Compound & Symmetry & Case & Functional & Maximum atomic displacement in the host lattice [Å] \\
\hline
BaMo$_{6}$Te$_{8}$ & No. 148 & neutral $\mathrm{C_{i}}$, 30-atom supercell & r²SCAN & 0.846 \\